[rVV10] Zr3S3Se2Te (P3m1, #156): E_f = -1.42 eV atom⁻¹
[vdW-DF3-opt1] HfNbSnS6 (R3, #146): mean density of states in a window of roughly ±0.2 eV centred on EF = 0.236 states/eV per atom
[r2SCAN meta-GGA] RbGaTe2 (I4/mcm, #140): calculated electronic band gap = 1.19 eV
[LDA+SOC] C3IN (P2_1/m, #11), external pressure of 6 GPa: atomic volume = 14.8 Å³/atom
[HSE06 hybrid DFT] Sr2As (I4/mmm, #139): calculated electronic band gap = 0.00 eV
[PET-OMAD-S (machine-learned potential)] Cd3HgS2Se2 (Pmm2, #25): atomic volume = 26.5 Å³/atom
[r2SCAN meta-GGA] Ru3Al5 (P2/m, #10): mean distance between the ruthenium site and the 12 closest atoms = 2.711 Å
[vdW-DF2] Sn3Si6C (Imm2, #44), external pressure of 4 GPa: mean density of states in a window of roughly ±0.2 eV centred on EF = 0.133 states/eV per atom
[DFT (PBEsol)] ZnRh3 (I4/mmm, #139): atomic volume = 13.4 Å³/atom
[SevenNet-0 (machine-learned potential)] Ca2SnSe2S2 (Pbam, #55): atomic volume = 25.2 Å³/atom
[PET-MAD-S 1.6 (machine-learned potential)] Li2La4Pd3Pt3 (I4/mmm, #139): atomic volume = 20.9 Å³/atom
[DFT (PBEsol)] Cu2Al2Te2SeS (P1, #1): E_f = -0.48 eV atom⁻¹
[DFT-LDA] Ti2PdNi3Al2 (P-4m2, #115): E_f = -0.67 eV atom⁻¹
[r2SCAN meta-GGA] Al2Se5 (I4/m, #87), (001) in-plane biaxial strain of +1%: lowest zone-center optical phonon frequency (negative if imaginary) = 89.07 cm⁻¹, average ε∞ = 8.006, directionally averaged long-wavelength refractive index = 2.829, optical birefringence (extraordinary minus ordinary) = -0.711
[HSE06 hybrid DFT] TaWV2P4 (Fmm2, #42): calculated electronic band gap = 0.00 eV
[rev-vdW-DF2] PbSi3Ge4 (R3m, #160), (0001) in-plane biaxial strain of -1.5%: atomic volume = 24.1 Å³/atom